Calculated properties

| Crystal | Symmetry | Functional | Energy above hull [meV/atom] | Cohesive energy [eV/atom] | Density [g/cm³] |
|---|---|---|---|---|---|
| CaPdO5As | P-1, no. 2 | DFT (r2SCAN) | 79 | 4.55 | 4.95 |